Computed values

Neutral interstitial oxygen (Oᵢ) in Ga₂NAs (R3m, rhombohedral) (28-atom cell, from the pure elements) was studied in GGA-PBE, where its formation enthalpy equals -2.55 eV.
Within PET-OMAD-S (machine-learned potential), a neutral arsenic-on-sulfur antisite (As_S) in Ag₃AsS₄ (P4̄3m, cubic) (32-atom cell, from the pure elements) is found to have a formation enthalpy of 1.14 eV.
A neutral arsenic-site vacancy (V_As) (next to 3 Ga and 1 In) in CuPt-ordered GaInAs₂ (R3m, rhombohedral) (28-atom cell, from the pure elements) was studied in PBEsol+D3(BJ) (remark: doubtful: it includes the strain energy of another functional's geometry), where its formation enthalpy equals 3.10 eV.
Within optB86b-vdW, a neutral cadmium-site vacancy (V_Cd) (site 1 of 2) in MgCd₃Se₄ (R3̄m, rhombohedral) (32-atom cell, from the pure elements) (remark: doubtful: it includes the strain energy of another functional's geometry) is found to have a formation enthalpy of 2.33 eV.
A neutral Sc vacancy (site 1 of 2) in Sc3Al2N5 (C2/m) (30-atom cell, from the pure elements) was studied in SevenNet-l3i5 (machine-learned potential), where its formation enthalpy equals 7.53 eV.
A neutral aluminum-on-gallium antisite (Al_Ga) in AlGaIn₂N₄ (I4̄, tetragonal) (32-atom cell, from the pure elements) was studied in SevenNet-l3i5 (machine-learned potential), where its formation enthalpy equals -1.82 eV.
Within r²SCAN, a neutral aluminum-site vacancy (V_Al) in AlGa₃As₄ (I222, orthorhombic) (under +0.5% of biaxial strain in the (100) plane, 32-atom cell, from the pure elements) (remark: doubtful: it includes the strain energy of another functional's geometry) is found to have a formation enthalpy of 4.20 eV.
Within MACE-MPA-0 (machine-learned potential), a neutral oxygen-site vacancy (V_O) (next to 2 Ge and 1 Si) in SnGe₂SiO₈ (C2/m, monoclinic) (36-atom cell, from the pure elements) is found to have a formation enthalpy of 3.90 eV.
A neutral native cobalt interstitial (Coᵢ) in Sn₆CoAu₅ (P3̄m1, trigonal) (36-atom cell, from the pure elements) was studied in GGA-PBEsol, where its formation enthalpy equals 0.07 eV.
Within PET-MAD-S 1.6 (machine-learned potential), a neutral silicon-site vacancy (V_Si) (site 3 of 7) in GeSi₇ (R3m, rhombohedral) (32-atom cell, Si-rich) is found to have a formation enthalpy of 3.16 eV.
Neutral interstitial fluorine (Fᵢ) in Mg₂SiGeO₆ (Cm, monoclinic) (30-atom cell, from the pure elements) was studied in SevenNet-0 (machine-learned potential), where its formation enthalpy equals 0.10 eV.
Within MACE-MPA-0 (machine-learned potential), a neutral Sc vacancy in Sc2YGaN4 (Pmmm) (32-atom cell, from the pure elements) is found to have a formation enthalpy of 7.09 eV.
Within MACE-MPA-0 (machine-learned potential), a neutral O vacancy (site 3 of 4) in Hf3ZrO8 (P-4m2) (48-atom cell, from the pure elements) is found to have a formation enthalpy of 4.62 eV.
Within SevenNet-l3i5 (machine-learned potential), a neutral O vacancy in InGaO3 (R-3) (40-atom cell, from the pure elements) is found to have a formation enthalpy of 3.91 eV.
Neutral interstitial fluorine (Fᵢ) in W₂SSe₃ (P6̄m2, hexagonal) (36-atom cell, from the pure elements) was studied in PET-MAD-S 1.6+D3(BJ) (machine-learned potential), where its formation enthalpy equals 0.37 eV.
Within PW91, a neutral Cu interstitial in Sr2MnO4 (I4/mmm) (28-atom cell, from the pure elements) (remark: doubtful: it includes the strain energy of another functional's geometry) is found to have a formation enthalpy of 3.49 eV.